crystal  symmetry  system  method  remark  result
amorphous mixed oxide of indium, gallium and zinc in the atomic proportions 2:1:2  -  In atom (neighbours O at 2.05, 2.19, 2.21, 2.31 and 2.49 Å; H at 1.84 Å; nearest metal In at 2.94 Å; 1.84 Å from the defect) at an O vacancy holding one H (charge -1; as H on metal; the missing O was bonded to 2 In and 2 Zn; nearest metals In at 2.2 Å, In at 2.2 Å, Zn at 2.5 Å, Zn at 2.9 Å and Zn at 3.0 Å)  r²SCAN ΔSCF  not checked against measurements; a learned potential made the glass; it may ionize in a larger cell; metals trap two of the electrons, and in HSE06 such forms are almost never as stable as charge +1; includes a lasting rearrangement of the glass; without the cell's charged background, about 0.2 eV higher per unit of positive charge  In 3d core-level shift (CLS) from the mean In binding energy in the pristine film -0.20 eV
hydroxylated α-cristobalite SiO2(101) (single silanols, 4.9 OH/nm²)  -  reaction O-H* + AlMe2(OiPr) → O-AlMe2* + iPrOH (first ligand exchange), 1.63 nm² surface cell  HSE06-D3(BJ)//r²SCAN+rVV10  -  lowest unoccupied eigenvalue of the final-state slab (E_vac = 0, any gas-phase product removed) -1.48 eV
Al(CH3)2Cl* + IrF6* -> Al(CH3)2ClF* + IrF5* on Al/Ir-terminated IrAl (110)  -  -  RPBE//rev-vdW-DF2  this method puts whole depositions too far uphill; the surface itself rearranges  ΔE_rxn (species adsorbed separately) -2.44 eV
H-covered Ge(110) surface, apart from the reacting sites  -  reaction SiH3CH3(g) → SiH2CH3* + H* (dissociative adsorption) at two bonded surface atoms (bare Ge and bare Ge), surface cell area 1.36 nm²  r²SCAN+rVV10  -  TS distance between the Si and Ge atoms that become bonded 2.88 Å; TS distance between the H and Ge atoms that become bonded 1.64 Å; TS bond length of the Si–H bond that is cleaved 1.87 Å; lower bound on the TS imaginary frequency 279 cm-1
cation-anion co-doped m-Hf0.5Zr0.5O2 (P21/c), Ta on 6.25% of cation sites, N on 3.12% of anion sites  -  zero pressure, one Hf15Zr15Ta2O62N2 SQS  HSE06 on r²SCAN+rVV10 geometries  not checked against measurements  energy relative to the polar orthorhombic Pca2_1 phase -73.3 meV per formula unit
gas-phase silylation reaction Si(OCH3)4 + Si2H6 → CH3OSi(OCH3)(SiH3)OCH3 + SiH3OCH3  -  -  ωB97X-D3(BJ)  -  Si-Si distance (new bond in the first product) 2.33 Å; Si-Si Mayer bond order (new bond in the first product) 0.94; q_Hirshfeld(Si) at the reaction site in the first product 0.42 e; Si-O bond length in the second product (bond formed by the reaction) 1.65 Å; Mayer bond order of the new Si-O bond in the second product 1.13; Si Hirshfeld charge (product 2) 0.38 e
rhombohedral MoS2  -  P_S center, Wyckoff 3a site, 3-fold coordinated by Mo, mean neighbour distance 2.40 Å  HSE  -  minimum P–Mo interatomic distance in charge state 0 2.39 Å; off-center displacement of P (charge state 0) 0.01 Å
polar Pca2₁ phase of Hf0.5Zr0.5O2 with 6.25 cat.% Ti  -  (111) epitaxial film, biaxial strain of 0%, alloy modelled by one Hf15Zr15Ti2O64 SQS, spatially uniform switching where the spacer layers turn polar and the polar layers turn into spacers  r²SCAN  not checked against measurements  E_reversed − E_initial (dopants fixed in place) 0.0 meV per formula unit; spontaneous polarization P_s (half the switched charge along c) 50.3 μC cm⁻²
Al(CH3)Cl2 on Al-terminated Al3Ti(110)  -  -  rev-vdW-DF2  -  ΔE_ZPE,ads 0 eV; net QTAIM charge on the adsorbate -1.07 e; adsorption-induced work function change at a coverage of one adsorbate per 1.4 nm² 0.34 eV; highest harmonic vibrational frequency of the adsorbate 3002 cm-1
InGaZnO4 in the amorphous phase  -  In atom (bonded to 5 O and 1 H; to 6 O without the defect; 2.03 Å from the defect) at an O vacancy holding one H (charge -1; as H on metal; the missing O was bonded to 2 In and 2 Zn; nearest metals Zn at 1.6 Å, Zn at 2.2 Å, In at 2.3 Å, In at 2.6 Å and Zn at 3.1 Å)  LAK on r²SCAN geometries  such values missed their lab check, which had only other elements; a learned potential made the glass; it may ionize in a larger cell; metals trap two of the electrons, and in HSE06 such forms are almost never as stable as charge +1; includes a lasting rearrangement of the glass  C_Q(¹¹⁵In) 243 MHz
Pb-substituted polar orthorhombic Hf0.5Zr0.5O2 with Pb on 3.12% of cation sites and 1.56% of the O sites vacant to compensate it  -  zero pressure, one Zr16Hf15PbO63 SQS  r²SCAN+rVV10  -  ρ 8.244 g/cm^3; effective frequency of the polar phonons 303 cm-1
amorphous In-Zn mixed oxide with a molar In-to-Zn ratio of 1:3  -  O atom (bonded to 4 Zn; 2.64 Å from the defect) at an O vacancy (charge +2; the missing O was bonded to 1 In and 3 Zn; nearest metals Zn at 1.7 Å, In at 2.0 Å, Zn at 2.6 Å, Zn at 3.1 Å and Zn at 3.2 Å)  r²SCAN  such values missed their lab check; a learned potential made the glass  oxygen-17 quadrupolar coupling C_Q 1.43 MHz; η_Q 0.34
amorphous Si3N4 surface with 4.3 NH2 nm⁻² and 4.3 NH nm⁻²  -  reaction N-H* + HfCl4 → N-HfCl3* + HCl at a full inhibitor layer of acetic acid (bound by AcOH + NH2* → C2H3O2* + NH3; 4.3 per nm²), 1.16 nm² surface unit cell  r²SCAN+rVV10  not checked against measurements; its edge-sharing tetrahedra may be unusually reactive; one patch of a glass that a learned potential made; the slab has a lower form  energy of the transition state with respect to the separated reactants 0.35 eV; transition-state energy relative to the adsorbed state 2.15 eV; ΔE_TS = E_TS(with inhibitor) − E_TS(without inhibitor), best site on each surface 1.64 eV; adsorbed-product state energy with respect to the isolated reactants 0.32 eV; overall energy change of reaction from isolated reactants to isolated products 0.38 eV
amorphous Ga-Zn mixed oxide with a molar Ga-to-Zn ratio of 2:1  -  O atom (bonded to 3 Ga and 1 Zn; to 2 Ga and 1 Zn without the defect; 3.06 Å from the defect) at an O vacancy holding one H (charge -1; as H on metal; the missing O was bonded to 2 Ga and 2 Zn; nearest metals Ga at 1.1 Å, Ga at 1.7 Å, Zn at 2.5 Å, Ga at 3.2 Å and Zn at 3.4 Å)  HSE06 on r²SCAN geometries  such values missed their lab check; a learned potential made the glass; metals trap two of the electrons, and in HSE06 such forms are almost never as stable as charge +1; includes a lasting rearrangement of the glass  oxygen-17 quadrupolar coupling C_Q -2.61 MHz
ZrN  Fm-3m, #225  fully relaxed (001)[110] shear deformation  r²SCAN  -  length of the most stretched Zr–N bond at 0% shear strain 2.293 Å; length of the most stretched Zr–N bond at 1.4% shear strain 2.293 Å; length of the most stretched Zr–N bond at 3.5% shear strain 2.295 Å; length of the most stretched Zr–N bond at 7% shear strain 2.300 Å; length of the most stretched Zr–N bond at 10.5% shear strain 2.309 Å; length of the most stretched Zr–N bond at 14% shear strain 2.325 Å
reaction Mo((CH3)3CNH)(NH2)* → Mo((CH3)3CN)(NH2)* + H* on Mo/N-terminated β-Mo2N(001)  -  -  r²SCAN+rVV10//rev-vdW-DF2  this method puts whole depositions too far uphill; the program warned about an electronic state  ΔE_rxn (species adsorbed separately) -0.52 eV
TiSi2  Fddd  O trapped at a vacancy of Ti, O next to 2 Si  r²SCAN  -  O LVM energy (lowest of 3 modes, fixed host) 22 meV; ħω_2 of O in the frozen host (ω_1 ≤ ω_2 ≤ ω_3) 56 meV; energy of the highest of the three local vibrational modes of O in a frozen host lattice 76 meV
TiN(100) (clean surface)  -  reaction Mo(PhEt)2 → Mo(PhEt)* + PhEt* (Mo(PhEt)2 = bis(ethylbenzene)molybdenum) at a full inhibitor layer of butanethiol (bound by BuSH → C4H9S* + ½ H2; 5.6 per nm²), 1.78 nm² supercell, gas pressure 10 Pa  transition-state theory on optB88-vdW//r²SCAN+rVV10  not checked against measurements; a structure isn't fully relaxed; from a constrained structure, not a true saddle; its electronic state is in doubt; the inhibitors move aside, over an unknown barrier; the reference layer relaxed to a lower form; with estimated vibrations  decadic logarithm of the rate coefficient in s⁻¹ for reaction out of the adsorbed state at 250 °C -82.6
H2S/Co(0001), clean surface  -  not dissociated, surface concentration 1.19E14 cm-2  RPBE  at best metastable, as a reacted form is lower in r2SCAN+rVV10  minimum S-Co distance between adsorbate S and surface Co 2.25 Å
bare GaN(10-10) surface  -  reaction Mg(C5H5)2(g) → MgC5H5* + C5H5* (dissociative adsorption; MgC5H5 goes to the N atom and C5H5 to the Ga atom) at two top atoms that surface each other across a trough (bare Ga and bare N), surface cell area 1.32 nm²  rev-vdW-DF2//r²SCAN+rVV10  r2SCAN+rVV10 missed its lab check on barriers; a higher saddle may lie on the way; a lower path may exist; crowded by its periodic images; the saddle covers only a later part of the step  E_a from the start of the path 0.40 eV; E_TS − E(separated reactants) -2.07 eV; reverse barrier 0.16 eV
splitting of Al(CH2CHCH2)(N(CH3)2)* into Al(CH2CHCH2)* and N(CH3)2* on the Al/Co termination of CoAl(110)  -  -  harmonic transition-state theory on rev-vdW-DF2  this method missed its lab check on barriers  base-10 logarithm of the forward reaction rate constant in s⁻¹ at 200 °C 4.3; base-10 logarithm of the forward reaction rate constant in s⁻¹ at 300 °C 5.9; base-10 logarithm of the forward reaction rate constant in s⁻¹ at 400 °C 7.0; common logarithm of the rate constant of the back reaction in s⁻¹ per site, at 300 °C and unit coverages 7.8
adsorbed Pt atom on I4/mmm Pt2Si(101) with Pt termination  -  unreconstructed surface, lowest-energy termination  RPBE + transition-state theory with r²SCAN vibrations  the same calculation in r2SCAN missed its lab check on pure metals' adatoms; this ideal face wouldn't be stable in equilibrium  log10 of the defect diffusion coefficient along [010] in cm²/s at 300 °C -6.6; log10 of the surface mass-transport diffusivity δD (cm³/s) at 100 °C along [010], stoichiometric crystal -31.0; log10 of the surface mass-transport diffusivity δD (cm³/s) at 300 °C along [010], stoichiometric crystal -23.5; log10 of the surface mass-transport diffusivity δD (cm³/s) at 400 °C along [010], stoichiometric crystal -21.5
the gas-phase dissociative ionization e⁻ + MoO(Me-amd) → Mo(Me-amd) + O⁺ + 2 e⁻  -  Me-amd: N,N'-dimethylacetamidinato  r²SCAN-D4//ωB97X-D3(BJ)  not checked against measurements  0 K thermochemical threshold energy 20.93 eV
HN(CH3)2 adsorbed on the Mo(321) surface  -  -  rev-vdW-DF2  -  nearest surface Mo distance from adsorbate N 2.29 Å; intramolecular C–N bond length of the adsorbed species 1.48 Å